At the CHGNet 0.3.0 (machine-learned potential) level, Nb2TiVO8 (#8) (+0.75% [001] uniaxial strain) shows a volume of 13.5 Å³/atom. According to LDA, TiSi (#65) has a lowest optical phonon at the zone centre (negative if imaginary) of 137.4 cm⁻¹. At the PET-OMAD-S+D3(BJ) (machine-learned potential) level, Ge3Si3N8 (P-6) shows a formation energy of -0.79 eV/atom. At the PBEsol0 level, ScBi2FeO6 (#146) (shear strain of +2.25% between the [11-20] and [0001] directions) (remark: not the ground state) shows a calculated band gap of 4.17 eV. At the MACE-MPA-0 (machine-learned potential) level, MnFeNi2 (#25) (-1.2% [100] uniaxial strain) shows an energy relative to the unstrained cell of 1.076 meV/atom and a uniaxial stress, positive in tension of -2.515 GPa. At the PBEsol level, InAl2Sb2As (#156) (at 6 gigapascals) shows a volume of 26.2 Å³/atom. At the PBE level, LuFeB3P (#55) shows a largest spin moment on one atom of 0.780 μB. At the r2SCAN level, Ca2LaMn4O8 (#38) shows a largest spin moment on one atom of 4.120 μB. According to PBE, fcc Ni has a density of states within about 0.2 eV of the Fermi level of 1.640 states/eV per atom, a mean Fermi velocity of 2.873 10⁵ m/s, a spin polarisation near the Fermi level of -78.74 % and a largest spin moment on one atom of 0.638 μB. Experimentally, Ni (Fm-3m) has an ordered moment of 0.6 μB (fcc, for Ni, 0 K, neutron diffraction). At the AM05 level, Li (#229) shows a density of states within about 0.2 eV of the Fermi level of 0.481 states/eV per atom and a mean Fermi velocity of 8.409 10⁵ m/s. At the MACE-MPA-0 (machine-learned potential) level, FeVO4 (#65) shows a lowest optical phonon at the zone centre (negative if imaginary) of -259.2 cm⁻¹. According to PBE+D3(BJ), AlBNSb (P-6m2) has a volume of 17.7 Å³/atom.